Cl–Si(100)(2×1) with one Si–Cl bond per dimer atom, surface Si atom (bonded to Cl and 2 Si, and to O of the adsorbate; 1.9 Å below the adsorbate-free surface's top heavy atom; one of 2 alike) beside reacted H2O2 (split into H2O (with no bond to the surface) and O (on Si)), θ = 0.85 nm⁻² / PBEsol ΔSCF on r²SCAN+rVV10 geometries (remark: other products may be lower) / binding energy E_b of the silicon 2p3/2 level with respect to the vacuum level of the surface without adsorbates (calibrated to one measured line): 106.50 eV / ΔBE(Si 2p3/2) vs. the substrate peak: 1.49 eV
amorphous SiO2 after drying, with 1.4 free OH/nm² and exposed, strained Si centers, surface Si atom (bonded to 4 O, and to N of the adsorbate; 1.4 Å below the adsorbate-free surface's top heavy atom) beside intact adsorbed trimethyl(pyrrolidino)silane, θ = 0.69 nm⁻² / PBEsol ΔSCF on r²SCAN+rVV10 geometries (remark: its lab check passed, but had no case like this; one small patch, and a learned potential made the glass; the surface is metastable, as it has a lower form) / binding energy E_b of the silicon 2p3/2 level with respect to the vacuum level of the surface without adsorbates (calibrated to one measured line): 108.81 eV / ΔBE(Si 2p3/2) vs. the substrate peak: 0.24 eV
bare, unpassivated NiSi(010) (space group No. 62, Pnma setting, b shortest), surface Si atom (bonded to 4 Ni and Si, and to B of the adsorbate; 0.1 Å above the adsorbate-free surface's top heavy atom) beside reacted BCl3 (split into BCl2 (on Ni and Si) and Cl (on Si)), θ = 0.89 nm⁻² / r²SCAN ΔSCF on r²SCAN+rVV10 geometries (remark: its lab check passed, but had no case like this; the thin slab distorts; the surface is metastable, as it has a lower form; other products may be lower) / binding energy of the Si 2p3/2 photoemission line (zero at the Fermi level, calibrated using one measured line): 98.83 eV / ΔBE(Si 2p3/2) vs. the substrate peak: -0.74 eV / initial-state contribution to the Si 2p3/2 core-level shift relative to the substrate peak: -0.70 eV / relaxation contribution to the Si 2p3/2 chemical shift with respect to the substrate peak: -0.04 eV
hydrogen-passivated Si0.5Ge0.5(100)-2×1 surface (one H on each dimer atom), surface Si atom (bonded to Si and 2 Ge, and to O of the adsorbate; level with the adsorbate-free surface's top heavy atom) beside reacted EtCOOH (turned into C3H7O2 (with H from the slab, on Si)), θ = 0.82 nm⁻² / PBEsol ΔSCF on r²SCAN+rVV10 geometries (remark: one random arrangement of the alloy; other products may be lower) / binding energy E_b of the silicon 2p3/2 level with respect to the vacuum level of the surface without adsorbates (calibrated to one measured line): 104.81 eV / ΔBE(Si 2p3/2) vs. the substrate peak: 0.73 eV
gaseous (di-sec-butylamino)silane (SiH3(NsBu2)), Si atom (bonded to 3 H and N), free gas-phase molecule / PBEsol ΔSCF on r²SCAN+rVV10 geometries / Si 2p3/2 binding energy (referenced to the vacuum level, calibrated to one measured line): 106.31 eV / XPS chemical shift of Si 2p3/2 vs. Si bonded to 4 H in SiH4(g): -0.79 eV
adsorbate-free (111) surface of CoSi2 with Si/Co/Si as its top three atomic layers, surface Si atom (bonded to 2 Co and Si, and to F and C of the adsorbate; 0.3 Å above the adsorbate-free surface's top heavy atom) beside reacted CF (split into C (on Si) and F (on Si)), θ = 0.91 nm⁻² / r²SCAN ΔSCF on r²SCAN+rVV10 geometries (remark: its lab check passed, but had no case like this; other products may be lower) / binding energy of the Si 2p3/2 photoemission line (zero at the Fermi level, calibrated using one measured line): 100.04 eV / ΔBE(Si 2p3/2) vs. the substrate peak: 0.65 eV / initial-state contribution to the Si 2p3/2 core-level shift relative to the substrate peak: 0.42 eV / relaxation contribution to the Si 2p3/2 chemical shift with respect to the substrate peak: 0.23 eV
a-HfO2 (6.7 OH/nm²), Si atom (bonded to H and 3 C) of intact adsorbed SiHMe3, θ = 0.84 nm⁻² / HSE06 ΔSCF on r²SCAN+rVV10 geometries (remark: its lab check passed, but had no case like this; one small patch, and a learned potential made the glass) / binding energy E_b of the silicon 2p3/2 level with respect to the vacuum level of the surface without adsorbates (calibrated to one measured line): 105.45 eV
bare Ru(0001), Si atom (in C6H14NSi; bonded to N, and to 3 Ru of the surface) of reacted SiH3(NiPr2) (split into C6H14NSi (on Ru) and 3 × H (on Ru)), coverage 0.99 per nm² / PBEsol ΔSCF on r²SCAN+rVV10 geometries (remark: its lab check passed, but had no case like this; other products may be lower) / binding energy of the Si 2p3/2 photoemission line (zero at the Fermi level, calibrated using one measured line): 99.28 eV
gaseous dimethoxydimethylsilane (SiMe2(OMe)2), Si atom (bonded to 2 O and 2 C), free gas-phase molecule / r²SCAN ΔSCF on r²SCAN+rVV10 geometries / Si 2p3/2 binding energy (referenced to the vacuum level, calibrated to one measured line): 106.82 eV / XPS chemical shift of Si 2p3/2 vs. Si bonded to 4 H in SiH4(g): -0.28 eV / initial-state contribution to the Si 2p3/2 core-level shift relative to Si bonded to 4 H in gas-phase SiH4: 0.03 eV / core-hole screening part of the Si 2p3/2 CLS relative to Si coordinated to 4 H in an isolated SiH4 molecule: -0.31 eV
hydroxylated α-Al2O3(0001) surface with 15.3 bridging OH groups per nm², Si atom (in C3H9Si; bonded to 3 C, and to O of the surface) of the adsorbed product of the step O-H* + SiMe3Cl → O-SiMe3* + HCl, θ = 0.73 nm⁻² / r²SCAN ΔSCF on r²SCAN+rVV10 geometries (remark: its lab check passed, but had no case like this; the product may have lower forms) / binding energy E_b of the silicon 2p3/2 level with respect to the vacuum level of the surface without adsorbates (calibrated to one measured line): 104.92 eV